DFT results

| Crystal | System | Method | Average DOS within approximately ±0.2 eV of the Fermi level [states/eV per atom] |
|---|---|---|---|
| C54 titanium digermanide (010) | film 6.4 angstroms in thickness | GGA-PBE | 0.508 |
| fcc iridium (001) | film 13.4 angstroms in thickness | PBE+rVV10L | 1.085 |